Q: What does rVV10 give for C5FeS5 [C2/c]?
A: The lowest zone-center optical phonon frequency (negative if imaginary) is 31.16 1/cm.

Q: What does HSE06 give for Ba1 La1 Mn2 S5 [P4/mmm] (+0.75% biaxial strain parallel to (001))?
A: The highest spin magnetic moment among all atomic sites is 4.183 Bohr magnetons.

Task: estimate the r²SCAN result for Co1 Cu3 Ti4 [I4mm] ((001) in-plane biaxial strain of +1.6%, no out-of-plane cell relaxation).
Answer: density of states within about 0.2 eV of the Fermi energy 0.852 states/eV per atom, E_strain 6.966 meV/atom and mean in-plane stress (negative in compression) 4.775 GPa

Task: estimate the HSE06 result for Ca1 In6 Ni2 Pd2 [Amm2].
Answer: calculated energy gap 0.00 eV